{"compound": "clean platinum (111) surface", "system": "ordered monolayer of the phosphonic acid C11H25O4P (R-PO(OH)2 → RPO3H* + ½ H2, R = 11-hydroxyundecyl), areal density 5 nm⁻², 1-molecule supercell", "method": "BEEF-vdW on rev-vdW-DF2 geometries", "remark": "this kind of calculation missed its lab check; such changes were mostly too negative; includes a rearrangement of the surface", "work function change upon coating [eV]": -1.74}
{"compound": "clean copper (110) surface", "system": "ordered monolayer of the thiol C8H18S (R-SH → RS* + ½ H2, R = octyl), areal density 5.58 nm⁻², 1-molecule supercell", "method": "BEEF-vdW on rev-vdW-DF2 geometries", "remark": "this kind of calculation missed its lab check; without the metal adatoms that real thiolates bind; such changes were mostly too negative; a thicker slab binds a little more weakly", "work function change upon coating [eV]": -0.52}